Computed values

* Si(111) with a full layer of H, one on each top Si atom, etch step (*Si)3SiCl + HCl(g) → (*Si)2SiCl2 + *SiH (HCl breaking the Si-Si back bond), 1.15 nm² supercell: HSE06-D3(BJ)//r2SCAN+rVV10 (remark: not checked against measurements) adsorption energy before reaction (negative if bound) -0.22 eV